hexagonal Co [P6<sub>3</sub>/mmc], brittle cleavage along a (0001) sheet of Si solutes occupying Co lattice sites, 4.78 Si per nm² or 1 per 4 primitive cells of the plane, neutral cell, cut between atomic planes 1.98 Å apart by PBEsol (remark: this method missed its lab check) → change in the relaxed work of separation per Si atom (its segregation energy from the crystal to the new surface, negative if it embrittles) -0.49 eV, relative change in the relaxed work of separation (from the pure crystal's) -7.5 %